Compound, Symmetry, System, Theory, Result, lab value
tetragonal Cr2OSe, P-4m2, FM spin arrangement, SCAN, density of states within about 0.4 eV of the Fermi level 0.263 states/eV per atom; spin polarisation near the Fermi level 17.35 %; largest spin moment on one atom 2.878 μB, -
InAlN2, P3m1, +3.6% shear strain between [1-100] and [0001], HSE06@PBE, calculated band gap 1.2 eV, "Al0.5In0.5N (alloy, wurtzite, P63mc): optical gap 2.56 eV (film, sputtered on sapphire, degenerate n-type 10^20-10^21 cm-3, Burstein-Moss shifted)"